Computed values

r2SCAN predicts that the (10-10) face of intermetallic Mg3La3IrPd2 (P-62m) (19.4 Å film) has a theoretical bandgap energy of 0.00 eV.

MVS predicts that Bi substituting for Si in SiP2O7 (P21/c) (1 in 4) has a total magnetic moment per cell of 1 μ_B and a largest atomic spin magnetic moment of 0.328 μ_B.

r2SCAN predicts that Ag substituting for W in SrWO4 (C2/c) (1 in 4) (remark: doubtful: two programs disagree under PBEsol) has a substitution energy of 14.59 eV.

HSE06 predicts that the neutral V_N defect (site 1 of 2) in In7N2PAs4 (Imm2) (28-atom cell, from the pure elements) (remark: doubtful: it includes the strain energy of another functional's geometry) has a formation enthalpy of 0.03 eV.

PBEsol predicts that the Pb_Bi defect in intermetallic PtPdAuBi (F-43m) (1 in 8) has a substitution energy of 0.09 eV.

r²SCAN+SOC gives intermetallic AuIn (P63/mmc) a density of states N(E) averaged over approximately E_F ± 0.2 eV of 0.412 states/eV per atom and an average Fermi velocity of 10.34 10⁵ m/s.

vdW-DF2 gives the Cu_Au defect (5-fold site) in intermetallic Sr2Au3AgGa4 (C222) (1 in 9) a density of states N(E) averaged over approximately E_F ± 0.4 eV of 0.545 states/eV per atom.

mTASK predicts that the (1 0 0) face of MgCd2Se3 (magnesium cadmium selenide) (C2/m) (11.8 Å film) has a theoretical direct band gap of 2.058 eV.

r²SCAN+rVV10 predicts that the Co_Cu defect in Cu2Al2SSe3 (C2) (25% Co) has a theoretical width of the largest electronic gap close to E_F of 0.815 eV and a theoretical E_LUMO − E_HOMO of 0.815 eV.

r2SCAN predicts that the neutral V_Ti defect (13-fold site) in intermetallic Ti6CuGa2 (P-62m) (27-atom cell, from the pure elements) has a formation enthalpy of 2.89 eV.

r²SCAN+D3(BJ) predicts that Ga2Se5 (gallium selenide) (C2/m) has a hole conductivity effective mass (directional harmonic mean) of 0.732 m_e, a Voigt–Reuss–Hill shear modulus of 15.55 GPa and a Young's modulus (Voigt–Reuss–Hill average) of 38.01 GPa.

PBEsol gives the neutral Ni_Cl defect in KNiRhCl6 (potassium nickel rhodium chloride) (P312) (27-atom cell) (remark: doubtful) a total magnetic moment per cell of 6.999 μ_B.

r2SCAN predicts that the (1 1 0) face of intermetallic Ba3Ag4Sn2 (C2/m) (8.9 Å film) has a ⟨d_NN⟩ of 2.963 Å, a height difference between the highest and lowest nuclei in the film of 8.288 Å and a shortest nearest-neighbor distance of 2.727 Å.

HSEsol gives the neutral O_i defect in intermetallic Ru2CuAl3 (P4/mmm) (24-atom cell) (remark: doubtful) a density of states N(E) averaged over approximately E_F ± 0.4 eV of 0.192 states/eV per atom.

optB88-vdW predicts that a (010) film of OsTe2 (about 13 Å thick) has a conduction band minimum below the vacuum level of 4.83 eV.

r2SCAN predicts that Ga2Si2O7 (C2/m) has a heat of formation of -2.57 eV/atom.